First-principles data

## C2F5CH2OH⁻(g, loosely bound complex) → CF3CFCH2OH(g) + F⁻(g), parent molecule: 2,2,3,3,3-pentafluoro-1-propanol
ωB97M-V//ωB97X-D3(BJ) results
remark: not checked against measurements
dissociation energy at 0 K: 1.95 eV

## molybdenum at the Σ13 (31-40)[0001] symmetric tilt boundary of hexagonal close-packed Ru, one solute atom per 0.83 nm²
DFT (PBEsol) results
remark: only its sign in r2SCAN was checked against measurements
Rice-Wang change in the work of separation per solute atom (negative if embrittling) (solute at its most stable site on either fracture surface): 0.07 eV

## V_O in a-In-Zn-O (In:Zn = 1:2)
DD-PBE0 results
remark: a learned potential made the glass; not checked against measurements
standard deviation over samples of the long-range migration barrier from the deepest site (charge +2): 0.12 eV

## wz-AlN:Mg,Zr with 16.7% Mg and 16.7% Zr as percentages of all cation sites, stress-free, one quasi-random Al32Mg8Zr8N48 cell
DFT-LDA results
remark: the same calculation in r2SCAN+rVV10 missed its lab check
electromechanical coupling kt²: 20.9 %

## CoSi2 (space group Fm-3m), fluorite-type structure, under a constant hydrostatic pressure of 4 GPa, in tension along [100], other stresses relaxed, stress and strain counted from the hydrostatic state
r2SCAN meta-GGA results
remark: run without spin, though a magnetic state lies lower at the highest stress; past the first instability in r2SCAN
distance between the Si-Si neighbours that the load stretches most (at 45% tensile strain): 3.827 Å
distance between the Si-Si neighbours that the load stretches most (at 47.5% tensile strain): 3.893 Å
distance between the Si-Si neighbours that the load stretches most (at 50% tensile strain): 3.959 Å
distance between the Si-Si neighbours that the load stretches most (at 52.5% tensile strain): 4.025 Å
distance between the Si-Si neighbours that the load stretches most (at 55% tensile strain): 4.091 Å
distance between the Si-Si neighbours that the load stretches most (at 57.5% tensile strain): 4.157 Å

## chlorine–vanadium neutral-atom pair in isolation, lowest electronic state found, classical scattering by the repulsive part of the potential, by centre-of-mass energy
scalar-relativistic ωB97M-V results
remark: not checked against measurements
momentum-transfer cross section (at 100 eV): 3.20 Å²
momentum-transfer cross section (at 300 eV): 1.89 Å²
momentum-transfer cross section (at 1000 eV): 0.919 Å²
momentum-transfer cross section (at 3000 eV): 0.414 Å²

## baddeleyite-type HfO2, substitutional Hg impurity at the Hf site (Hg_Hf), net spin 0 μB at charge +2 and 1 μB at charge +1
HSE06 hybrid DFT results
mass-weighted displacement ΔQ between the charge states (+2/+1): 3.54 amu^½ Å
largest displacement of an atom between the charge states (+2/+1): 0.20 Å

## the gas-phase dissociative ionization e⁻ + GeH2(py) → GeH(py)⁺ + H + 2 e⁻, py: pyridine
PBE0-D3(BJ)//ωB97X-D3(BJ) results
remark: not checked against measurements
thermochemical threshold energy at 0 K: 8.65 eV

## three-coordinated Si defect (2 × Si, 1 × O neighbors) near the interface of Si(001) with a SiO2/HfO2 stack, SiO2 next to the Si, 0.6 Å into the Si from interface 1, the upper (001) face of Si against SiO2, total charge 0, reaction: Si-F + H2O → Si-OH + HF
r²SCAN+rVV10 + transition-state theory with a kT/h prefactor results
remark: one path at one site in one model; not checked against measurements
log10 of the zero-point-corrected forward rate per second (at 125 °C): -1.2
log10 of the zero-point-corrected forward rate per second (at 400 °C): 4.8
log10 of the zero-point-corrected reverse rate per second (at 125 °C): -21.2
log10 of the zero-point-corrected reverse rate per second (at 400 °C): -7.0

## gas-phase reaction InH2(NEtMe) → InH3 + MeN=CHMe
r²SCAN-D4//PBE0-D3(BJ) results
remark: not checked against measurements
reaction enthalpy at 298 K: 95.6 kJ/mol

## interstitial H in amorphous In-Ga-Zn-O with an In:Ga:Zn atomic ratio of 2:3:1, 174-atom sample no. 1
HSE06 (relaxed in HSE06) + transition-state theory with r²SCAN prefactors results
remark: a learned potential made the glass; the activation energy is too high, to judge by measurements
log10 of the defect's diffusivity in cm²/s (charge +1, at 100 °C): -18.0
log10 of the defect's diffusivity in cm²/s (charge +1, at 200 °C): -14.3
log10 of the defect's diffusivity in cm²/s (charge +1, at 300 °C): -12.0
log10 of the defect's diffusivity in cm²/s (charge +1, at 400 °C): -10.4

## one boron atom introduced into the amorphous MoN structure, mean over cells, without zero-point energy
PBEsol on rescaled r²SCAN geometries results
remark: not checked against measurements; a learned potential made the glass
solution energy at the most stable site (per atom, from α-rhombohedral B): -0.81 eV

## aqueous conversion of [TaF2(OH)4]⁻ (octahedral, singlet) to [TaOF2(OH)2(H2O)]⁻ (octahedral, singlet), balanced by liquid water
PBE0-D3(BJ)/SMD//B3LYP-D4 with no outer waters results
remark: not checked against measurements
standard Gibbs energy change at 25 °C: -1.8 kJ/mol

## HI on Si0.5Ge0.5(100)-(2×1):H, one H on every dimer atom, coverage 0.82 per nm², intact
r²SCAN+rVV10 results
remark: one random arrangement of the alloy
net Bader charge on the adsorbate: -0.01 e
vacuum level shift on adsorption: 0.11 eV

## wurtzite GaN (space group P63mc, No. 186), complex of a substitutional Fe impurity at the Ga site and a substitutional P impurity at the N site (Fe_Ga–P_N), charge +1, C3v symmetry
RPBE at r²SCAN's lattice results
bond length P-Fe (at the defect): 2.129 Å

## Td-WTe2, r2SCAN structure, axes a < b < c
r²SCAN with spin–orbit coupling + Boltzmann transport with a constant mean free path results
remark: the same calculation in r2SCAN missed its lab check; without dispersion, so weakly bound layers or chains may lie too far apart; its Fermi surface is small, so slight doping could change this greatly; so anisotropic that a polycrystal's value can lie far from the mean
ordinary weak-field Hall coefficient at 295 K (negative if electron-like) (field along a): -5.44 ×10⁻¹⁰ m³/C
ordinary weak-field Hall coefficient at 295 K (negative if electron-like) (field along b): -122 ×10⁻¹⁰ m³/C
ordinary weak-field Hall coefficient at 295 K (negative if electron-like) (field along c): -146 ×10⁻¹⁰ m³/C
ordinary weak-field Hall coefficient at 295 K (negative if electron-like) (averaged over directions): -91.3 ×10⁻¹⁰ m³/C